First-principles data

- hexagonal nickel nitride (10-11) on top of rhombohedral magnesium cyanamide (11-20): r²SCAN+rVV10 shortest distance across 1.91 Å, interface dipole 0.716 eV
- Pnma BaCu2S2(100) on I41/amd TiO2(101): r²SCAN+rVV10 with HSE06 band edges valence offset (film less substrate) 3.11 eV, conduction offset (film less substrate) 1.55 eV
- KNbF6 (space group P42/mcm): r²SCAN smallest cell that fits GaN(0001) within 2% 176 Å², strain at the best simple match to GaN(0001) 21.0 %
- cubic FeNi3(100) on top of cubic Nb3Pt(100): r²SCAN+rVV10 work of separation 5.02 J/m², shortest distance across 2.48 Å, contact potential 0.230 eV
- iridium(111)/calcite-type calcium carbonate (10−14) interface: r²SCAN+rVV10 (remark: this method failed a lab check: a work of adhesion's change between two substrates) work of separation 0.820 J/m², work of adhesion (at most twice the metal's surface energy) 0.820 J/m², contact angle 136 degrees
- Fm-3m LaSb(100) on P42/nmc HgI2(001): r²SCAN+rVV10 (remark: this method failed a lab check: work of separation) work of separation 0.507 J/m²
- Zr6NiGa2 (space group P-62m): r²SCAN (remark: the magnetic order is undecided) net moment 0.08 μB per atom
- cubic ScPd3(100) on top of tetragonal CoPt(001): r²SCAN+rVV10 work of separation 4.66 J/m², shortest distance across 2.83 Å, contact potential -0.819 eV